formula & system & theory & remark & result \\
\hline
Si(110) surface with each topmost Si atom bonded to one H atom & etch step (*Si)(*SiH)2Si• + NF3(g) → (*Si)(*SiH)2SiF + NF2(g) (the dangling bond taking F from NF3), 1.25 nm² cell & transition-state theory on HSE06-D3(BJ)//r2SCAN+rVV10 with a CCSD(T) cluster correction & this method missed its lab check on barriers; semilocal DFT tends to lower or remove radicals' barriers & base-10 logarithm of the reaction rate in s⁻¹ per unoccupied site, starting from the gaseous reactant at 1 Torr and 25 °C -1.2; base-10 logarithm of the reaction rate in s⁻¹ per unoccupied site, starting from the gaseous reactant at 1 Torr and 250 °C 0.7; base-10 logarithm of the reaction rate in s⁻¹ per unoccupied site, starting from the gaseous reactant at 1 Torr and 600 °C 2.0; log₁₀[k(25 °C)/s⁻¹] for reaction from the adsorbed complex 8.0 \\
corundum (Al$_{2}$O$_{3}$) & (Ge$_\text{Al}$–Cl$_\text{O}$) defect complex, charge +1, spin 1/2, about C1 symmetry, nucleus: O with 3 Al at 1.86 to 1.97 Å and 1 Ge at 2.21 Å, 2.21 Å from the atom with the most spin & PBEsol on HSE06 geometries & this charge is never the stable one & a$_{iso}$(¹⁷O) -29.4 MHz; anisotropic ¹⁷O hyperfine coupling constant b (A∥ = a + 2b) -8.50 MHz; Voronoi spin population of the atom 0.054 electrons \\
a bilayer of GaSe-type Ga2SSe (S-Ga-Ga-Se from the bottom) on HfS2 in AbC BaaB stacking & sites lettered from the bottom, anions in capitals, strained to a common lattice & rev-vdW-DF2 & not checked against measurements & VBM relative to the vacuum level above -6.030 eV; E$_{CBM}$ w.r.t. the vacuum above the top surface -5.092 eV \\
Zn$_{2}$SiO$_{4}$ with an amorphous structure & reaction Si-O + H2 → Si-H + H-O of one molecule with one Si-O bond, mean over 3 typical bonds & PBE0-D3(BJ) on r2SCAN+rVV10 geometries & barely checked against measurements; a learned potential made the glass; probably about 0.2 eV too low, to judge by coupled cluster on molecules; the search is unsure in glasses with a metal; reducing the cations instead may be far more favourable; many such bonds gave no path; at some sites the attacked bond doesn't fully break; a higher saddle may lie on the way; at some sites a higher saddle may lie on the way & saddle-point energy (isolated molecule + pristine glass taken as zero) 1.95 eV; E$_{a}$ (from the molecule's lowest state next to the bond) 1.94 eV \\